Calculations on monoclinic (P21/c) ZrO2 with Lu on 3.12% of the cation sites and Ta on 3.12% of the cation sites (stress-free, one quasi-random Zr30LuTaO64 cell) with r2SCAN+rVV10 (remark: not checked against measurements) yield a calculated band gap (counting any defect levels) of 4.0 eV.

With DD-PBE0 on HSE06 geometries, we obtain for a nitrogen substitutional on oxygen adjacent to an aluminum substitutional on hafnium (N_O–Al_Hf) in monoclinic hafnium oxide (charge -1, spin 1/2, on the O site with 3 Hf at a mean 2.08 Å, about C1 symmetry, nucleus: O with 1 Al at 1.85 Å and 2 Hf at 2.02 to 2.12 Å, 2.73 Å from the atom with the most spin) (remark: this charge is never the stable one) an a_iso(¹⁷O) of -6.46 MHz, an A_dip(¹⁷O) (A∥ = A_iso + 2A_dip) of -2.89 MHz, a quadrupolar coupling constant χ of oxygen-17 of -1.00 MHz and a net unpaired spin inside the atomic Voronoi polyhedron of 0.016 electrons.

With r2SCAN+rVV10, we obtain for (0001)-oriented wurtzite AlN between shorted (110)-oriented tungsten electrodes (12 cation planes thick, bcc W strained to fit the film, abrupt single-domain model, planes counted from the interface that the polarization points away from) (remark: not checked against measurements) an out-of-plane polar cation–anion displacement in cation layer 1 of 0.60 angstrom, an out-of-plane polar cation–anion displacement in cation layer 2 of 0.59 angstrom, an out-of-plane polar cation–anion displacement in cation layer 3 of 0.60 angstrom, an out-of-plane polar cation–anion displacement in cation layer 4 of 0.60 angstrom, an out-of-plane polar cation–anion displacement in cation layer 5 of 0.60 angstrom and an out-of-plane polar cation–anion displacement in cation layer 6 of 0.60 angstrom.

Calculations on La-substituted m-phase HfO2 (P21/c) with a La cation fraction of 6.25% and a compensating O-vacancy fraction of 1.56% (on a (001) polar-phase template at +3% epitaxial strain, in its own energetically favored orientation, one Hf30La2O63 quasirandom configuration) with r2SCAN+rVV10 (remark: not checked against measurements) yield a shortest lattice parameter of the pseudocubic cell of 5.105 angstrom, an intermediate pseudocubic lattice parameter of 5.195 angstrom and a largest of the three pseudocubic cell lengths of 5.421 angstrom.

With PBE0-D3(BJ)//ωB97X-D3(BJ), we obtain for the gas-phase ion-pair formation e⁻ + HfMeF → HfF⁺ + CH3⁻ + e⁻ (remark: not checked against measurements; the spin-orbit correction may lower a closed shell slightly too much) an E_th (thermochemical, 0 K) of 10.08 eV.

With rev-vdW-DF2//r2SCAN+rVV10, we obtain for the reaction 1/2 O2(g) → O(surface) on W(110) + 10.6 O/nm² (adsorbed on the bare surface) (simulation cell with a 0.85 nm² cross-section parallel to the surface) (remark: r2SCAN+rVV10 missed its lab check) a mean differential reaction energy over the range from zero to this coverage of -4.21 eV and an average reaction energy from 7.1 per nm² to this coverage of -3.94 eV.

With r2SCAN meta-GGA, we obtain for a hydrogen interstitial defect adjacent to a fluorine substitutional on oxygen (H_i–F_O) in anatase titanium dioxide (charge +2, C1 but nearly Cs symmetry, local vibrational mode: the highest of 2, mainly a stretch of O-H) (remark: the defect's name may not fit its relaxed structure) a 1D anharmonic fundamental frequency along this mode of 3389 1/cm, an anharmonic wavenumber of the first overtone of 6586 1/cm, an anharmonic fundamental frequency with H replaced by D of 2502 1/cm, a hydrogen-to-deuterium ratio of anharmonic vibrational wavenumbers of 1.355 and a relative frequency shift due to anharmonicity Δν_anh/ν_harm of -5.1 %.

With r2SCAN+rVV10, we obtain for WOF4 adsorbed on hydroxylated α-Al2O3(0001), with 15.3 bridging OH per nm² (coverage 0.73 per nm², intact) a net atoms-in-molecules (Bader) charge on the adsorbate of -0.13 e and an adsorption-induced change in vacuum level, ΔE_vac of 0.82 eV.

With transition-state theory on rev-vdW-DF2//r2SCAN+rVV10, we obtain for (benzene)(1,3-cyclohexadiene)ruthenium adsorbed on a full inhibitor layer of bis(dimethylamino)dimethylsilane (bound by SiMe2(NMe2)2 → SiC6H17N2* + ½ H2; 1.9 per nm²), less one molecule per cell, on bare Ru(0001) (1.57 nm² cell, gas at 10 Pa) (remark: not checked against measurements; with estimated vibrations) a log10(θ) at adsorption-desorption equilibrium for the intact molecule, 250 °C, reactions ignored of 0.0.

With r2SCAN+rVV10//rev-vdW-DF2, we obtain for HiPr-amd adsorbed on Cu(111) (HiPr-amd: N,N'-diisopropylacetamidine) (remark: the same calculation in rev-vdW-DF2 missed its lab check) an adsorption energy E_ads (negative = bound) of -1.36 eV and a ΔE_f (vs. CH4(g), NH3(g), H2(g)) of 6.24 eV.

Calculations on H atom transfer from adsorbed AlHF to the Al-terminated RuAl(100) surface, leaving AlF* with rev-vdW-DF2 yield a length of the breaking Al-H bond in the transition state of 3.49 angstrom, a magnitude of the imaginary frequency at the transition state in the rigid-slab approximation of 54 1/cm, a net Bader charge on the adsorbate in the activated complex of -1.21 e and a zero-point energy contribution to the forward activation barrier of -0.04 eV.

With RPBE on rescaled rev-vdW-DF2 geometries, we obtain for Cl_Si in CsCl-type RuSi(110) (Ru/Si termination, site depth 4.2 Å) (remark: the same calculation in rev-vdW-DF2 missed its lab check on pure metals) a formation energy of substitutional Cl on the Si site relative to HCl(g) − 1/2 H2(g) and Si(s) of 5.42 eV.

With HSE06 + Boltzmann transport with a constant mean free path, we obtain for antiperovskite Ni3CdN (r2SCAN-relaxed structure) (remark: not checked against measurements) a transverse ordinary magnetoresistance Δρ/ρ_0 (three-axis mean, B × mean free path = 100 T·nm) of 1.2 %, a transverse ordinary magnetoresistance Δρ/ρ_0 (three-axis mean, B × mean free path = 1000 T·nm) of 23 %, an orbital contribution to the longitudinal magnetoresistance at Bλ = 100 T nm, averaged over x, y and z of 0.63 % and an orbital contribution to the longitudinal magnetoresistance at Bλ = 1000 T nm, averaged over x, y and z of 7.9 %.

Calculations on F⁺ ejection from gaseous CH2=CF under electron impact (products: CH2C + F⁺ + 2 e⁻) (parent molecule: 1-fluorovinyl radical) with PBE0-D3(BJ)//ωB97X-D3(BJ) (remark: not checked against measurements) yield an E_th (thermochemical, 0 K) of 21.59 eV.

With r2SCAN-D4//ωB97X-D3(BJ), we obtain for the gas-phase dissociative ionization e⁻ + GeMeBr3 → GeBr3 + CH3⁺ + 2 e⁻ (remark: not checked against measurements) an E_th (thermochemical, 0 K) of 13.03 eV.

With r2SCAN molecular dynamics, we obtain for the recoil ejection of O from the surface of initially bare TiN(100), then modified (N replaced by O: 2.8 per nm²) (kick along the outward normal to the O atom, which has 5 O-Ti bonds to the surface and lies 0.14 Å below the highest atom, 0.71 nm² cell at 0 K, one trajectory after a recoil of 9.485 eV) a local magnetic moment in the atomic spheres of the O at 5.09 fs of 0.00 μB, a local magnetic moment in the atomic spheres of the O at 10.43 fs of 0.00 μB, a local magnetic moment in the atomic spheres of the O at 15.27 fs of 0.00 μB, a local magnetic moment in the atomic spheres of the O at 21.95 fs of 0.00 μB, a local magnetic moment in the atomic spheres of the O at 30.11 fs of 0.80 μB and a local magnetic moment in the atomic spheres of the O at 38.32 fs of 0.96 μB.

With detailed balance with unit sticking on r2SCAN+rVV10//rev-vdW-DF2, we obtain for AlH2(2,4-pentanedionate) on Al3Sc(111) with Al/Sc termination (acac: acetylacetonate) (remark: the same calculation in rev-vdW-DF2 missed its lab check on binding energies) a lg(k_des/s⁻¹) at T = 200 °C of -0.4, a lg(k_des/s⁻¹) at T = 300 °C of 3.1 and a lg(k_des/s⁻¹) at T = 400 °C of 5.5.

With RPBE//rev-vdW-DF2, we obtain for Al(CH3)F(a) → AlF(a) + CH3(a), NiAl(110), Al/Ni termination a forward barrier E_a,fwd, referenced to the adsorbed reactant of 1.02 eV.

Calculations on gas-phase NH3 activation by PtCl2(CO)2 through oxidative addition to yield PtH(NH2)Cl2(CO)2 with CCSD(T)//ωB97X-D3(BJ) (remark: the same calculation in ωB97M-V missed its lab check on transition metals' reaction enthalpies) yield a ΔH_r(T = 298 K) of 154.6 kJ mol⁻¹.

Calculations on the conversion of Ta(NH2)F5* to Ta(HF)(NH)F4* on N-terminated ε-TaN(10-11) with RPBE//rev-vdW-DF2 (remark: a bond is so stretched that an adsorbate may be little more than its pieces; the barrier may be far too high, as the path may not begin at the reactant's lowest pose; only an estimate, as no saddle converged) yield a forward barrier E_a,fwd, referenced to the adsorbed reactant of 0.96 eV.

With LAK on r2SCAN geometries, we obtain for an O atom (bonded to 1 In, 1 Ga and 2 Zn; to 1 Ga and 3 Zn without the defect; 3.12 Å from the defect) at an O vacancy holding one H (charge -1; as H on metal; the missing O was bonded to 2 In and 2 Zn; nearest metals Zn at 1.6 Å, In at 1.9 Å, Zn at 2.3 Å, In at 2.8 Å and Zn at 3.5 Å) in amorphous In-Ga-Zn oxide (In:Ga:Zn = 1:1:2) (remark: such values missed their lab check; a learned potential made the glass; metals trap two of the electrons, and in HSE06 such forms are almost never as stable as charge +1) a ¹⁷O quadrupole coupling constant (C_Q) of 2.38 MHz.

Calculations on the removal of one surface atom as GaBr3(g) on hydroxylated β-Ga2O3(010), with 5.8 terminal OH and 5.8 bridging OH per nm², after replacing 11.6 OH per nm² by Br (1.37 nm² cell) with RPBE//r2SCAN+rVV10 (remark: not checked against measurements; a rebuilt layer, which a real surface needn't reach; an upper bound) yield an energy required for removal at the least strongly held site found, any ligands being taken from the surface of -0.38 eV.

Calculations on a vacancy of Cu in Cu2O in Pn-3m (charge -1, atom: O with 3 Cu at 1.81 to 1.82 Å, 1.6 Å from the defect) with PBEsol ΔSCF on r2SCAN geometries (remark: such values missed their lab check) yield an O 1s core-level binding energy shift from the defect-free crystal of -1.76 eV.

With HSE06 hybrid DFT, we obtain for interstitial O in amorphous Ga-Zn oxide (Ga:Zn = 1:1) (at a site where it rests at charge 0 as a peroxide ion, with O bonded to Ga at 1.88 Å, Zn at 1.99 Å, and O bonded to Zn at 1.98 Å, Zn at 1.98 Å) (remark: a learned potential made the glass; not checked against measurements, and a related check on crystals missed; a single hole may be bound too weakly; one site in one model) an effective two-electron correlation energy (U_eff) of -0.71 eV.